DFT results

Task: estimate the r2SCAN result for Y3Pd3Ag2 [P63/mcm].
Answer: ΔHf -0.6 eV/atom

Task: estimate the HSE06 result for a neutral Cr monovacancy (V_Cr) in monoclinic Zr₃Cr₂N₅ [C2/m] (supercell size: 30 atoms, reference: pure elements) (remark: doubtful: it includes the strain energy of another functional's geometry).
Answer: formation energy E_f 0.1 eV

Q: What does rMS-RPBEl give for tetragonal Mg₃Ge₂ [P4₃2₁2] (remark: doubtful: it includes the strain energy of another functional's geometry)?
A: The ΔHf is -0.1 eV/atom.

Q: What does HSE06 give for the (010) surface of Ba4GeBr4 [C2/m] (9.5 Å film)?
A: The electron affinity χ is 1.8 eV.

Task: estimate the rMS-RPBEl result for a neutral S monovacancy (V_S) (next to 2 In and 2 Sc) in orthorhombic ScIn₂S₄ [Imma] (28-atom host supercell).
Answer: N(E) within ~0.4 eV of EF 0.301 states/eV per atom

Task: estimate the PBEsol result for a (001) slab of TiTaSn (thickness of about 7 Å, with substitution of the outermost Sn by Pb).
Answer: N(E) within ~0.2 eV of EF 0.716 states/eV per atom

Q: What does r2SCAN+D3(BJ) give for Cd2Zn5S7 [Cm]?
A: The theoretical largest spacing between adjacent energy levels near the Fermi level is 2.200 eV and the theoretical energy separation between the highest filled and lowest empty states is 2.200 eV.

Q: What does MACE-MPA-0 (machine-learned potential) give for pyrochlore Lu₂Ti₂O₇ [Fd-3m]?
A: The ΔHf is -3.5 eV/atom.

Task: estimate the HSE06 result for a (111) slab of cubic Rb₂PdF₆ [Fm-3m] (t_film = 19.8 Å).
Answer: theoretical min. direct gap 4.743 eV

Task: estimate the PBEsol result for the (11-20) surface of SrBeSbH [P3m1] (12.6 Å film).
Answer: electron affinity χ 3.3 eV

Task: estimate the r2SCAN result for a neutral C monovacancy (V_C) in hexagonal Ti₄C₂PSe [P-6m2] (32-atom host supercell).
Answer: N(E) within ~0.4 eV of EF 0.439 states/eV per atom

Q: What does r2SCAN give for tetragonal Nb₅Pd₂ [I4/mmm]?
A: The ΔHf is -0.2 eV/atom.

Q: What does WC give for a neutral Ag monovacancy (V_Ag) (next to 2 Zn) in tetragonal Ca₂Ag₅Zn₂ [P4/mmm] (supercell size: 36 atoms, reference: pure elements) (remark: doubtful: it includes the strain energy of another functional's geometry)?
A: The formation energy E_f is 0.8 eV.

Q: What does PBEsol give for FeCoNi2Pt4 [I4/mmm]?
A: The N(E) within ~0.4 eV of EF is 1.148 states/eV per atom, the spin polarisation of the electronic states near the Fermi level is -50.82 %, the GH is 112.6 GPa, the VRH Young's modulus is 293.6 GPa, the highest zone-center phonon frequency of the computed cell is 254.0 cm-1 and the highest spin moment of any atom is 3.112 μ_B.

Task: estimate the HSE06 result for a neutral La-on-Rh antisite in LaRhPF [P4/nmm] (32-atom cell, from the pure elements) (remark: doubtful: it includes the strain energy of another functional's geometry).
Answer: formation energy E_f 3.4 eV

Q: What does HSE06 give for a neutral Ga monovacancy (V_Ga) (site 3 of 3) in tetragonal Y₂PdCu₃Ga₄ [P-4m2] (30-atom host supercell)?
A: The N(E) within ~0.4 eV of EF is 0.403 states/eV per atom.